According to HSE06, the Si_{Hf}–Al_{Hf} complex in ferroelectric orthorhombic HfO₂ (remark: the host may rearrange around Al_Hf–Si_Hf(+1)) has a binding energy (positive if they attract) (Al_Hf(0) + Si_Hf(+1) → Al_Hf–Si_Hf(+1)) of 0.57 eV.